DFT results

At the HSE06 hybrid DFT level, NaMgVCl6 [P-31c] shows a theoretical direct band gap of 3.00 eV. At the r2SCAN meta-GGA level, Ba3Cu4Al2 [C2/m] shows an unscreened intraband plasma energy of 3.05 eV, a minimum Drude plasma frequency over polarization directions of 1.56 eV, an energy of the lowest plasmon mode of 9.07 eV, a plasmonic figure of merit −ε′/ε″ at 633 nm of 0.46, an opaque-surface solar absorptance α_sol of 40 % and a T_vis of a 10 nm film of 39 %.